DFT results

Compound & Space group & Case & Functional & Remark & Surface energy [J/m²] \\
\hline
Cu1 Ni1 Pd4 & P-3m1, no. 164 & (01-12)-oriented surface & r2SCAN & - & 1.57 \\
Ba3ZnO4 & Pmm2 & (111) surface & r2SCAN & - & 0.59 \\
ZrBr2 (zirconium(II) bromide) & P-1, no. 2 & (011)-oriented surface & r²SCAN+rVV10 & - & 0.24 \\
La2 Sn1 & I4/mmm, no. 139 & (110)-oriented surface & r²SCAN+rVV10 & - & 0.89 \\
Cu3 Te4 Ti1 & P-43m, no. 215 & (111)-oriented surface & r²SCAN+rVV10 & - & 0.62 \\
FeAl (iron monoaluminide) & P4/mmm, no. 123 & (101)-oriented surface & r2SCAN & - & 1.65 \\
MoC (molybdenum monocarbide) & Immm, no. 71 & (001)-oriented surface & PBEsol & - & 2.51 \\
CdTe3 & P-3m1 & (11-23) surface & r²SCAN+D4 & perhaps lowered by a distortion & 0.02 \\
Mn2Fe7Si3 & P-3m1 & (01-11) surface & r2SCAN & - & 2.34 \\
Ag2 Cu1 Ti1 & Pmmn, no. 59 & (201)-oriented surface & r2SCAN & - & 1.30 \\
MgIn2Se4 (magnesium indium selenide) & I-4, no. 82 & (103)-oriented surface & r²SCAN+rVV10 & - & 0.67 \\
Be1 I6 Zr1 & Cm, no. 8 & (131)-oriented surface & r2SCAN & - & 0.08 \\
B2 Ge1 Ta4 W1 & I4/mcm, no. 140 & (114)-oriented surface & r2SCAN & - & 3.08 \\
Be1 Si1 Ti1 & Pnma, no. 62 & (012)-oriented surface & r2SCAN & - & 2.18 \\
C14 HfAl2 & P63/mmc, no. 194 & (11-22)-oriented surface & r2SCAN & - & 1.83 \\
TlBa2InO5 & Ima2 & (110) surface & r2SCAN & - & 0.97 \\